Calculated properties

According to DFT-HSE06, the (0001) face of ScSiTe3 (No. 162) (top layer 3 Te, then Si, from the bulk band edges) has a VBM depth below vacuum of 5.84 eV. According to DFT-r2SCAN, the (100) face of Ir2Y5O12 (No. 12) (top layer 2 Y, then 2 O, from the bulk band edges) has a VBM depth below vacuum of 2.84 eV. At the DFT-HSE06 level, the (100) face of ordered Ga0.25Al0.75As (No. 215) (top layer Ga (out of GaAl), then 2 As, from the bulk band edges) shows a VBM depth below vacuum of 5.40 eV. At the DFT-HSE06 level, the (0001) surface of Sr2BiIrO6 (R-3) (ending in half a plane of Bi over Sr, from the bulk band edges) shows a VBM depth below vacuum of 4.10 eV. According to DFT-HSE06, the (001) face of ordered Rb0.5Li0.5Br (No. 63) (top layer half a layer of Br, then RbLiBr, from the bulk band edges) has a VBM depth below vacuum of 7.85 eV. According to DFT-HSE06, the (110) face of Bi2Ba4O (No. 107) (top layer half a layer of Ba, then Ba2Bi2O, from the bulk band edges) has a VBM depth below vacuum of 2.35 eV. At the DFT-HSE06 level, the (103) surface of BaMg2Bi2 (I4/mmm) (ending in Mg over Bi, from the bulk band edges) shows a VBM depth below vacuum of 3.58 eV. At the DFT-HSE06 level, the (110) surface of BaSi6N8 (Imm2) (ending in half a plane of Ba over N, from the bulk band edges) shows a VBM depth below vacuum of 4.64 eV. At the DFT-HSE06 level, the (211) face of Ga3Na4Ge3O12Br (No. 218) (top layer half a layer of O, then O, half a layer of Na, NaGaGeO (out of NaGaGeO2) and 2 O, from the bulk band edges) shows a VBM depth below vacuum of 8.34 eV. According to DFT-r2SCAN, the (10-11) face of GaSr6N5 (No. 193) (top layer half a layer of GaN, then Sr, from the bulk band edges) has a VBM depth below vacuum of 2.58 eV. At the r2SCAN+rVV10 level, the (100) face of Cd2HgTe2Se (No. 36) (top layer HgSe, then Cd, from the bulk band edges) shows a VBM depth below vacuum of 5.50 eV. At the DFT-r2SCAN level, the (201) face of Sc3YO6 (No. 206) (top layer O, then ScO, Sc and 4 O, from the bulk band edges) shows a VBM depth below vacuum of 5.57 eV.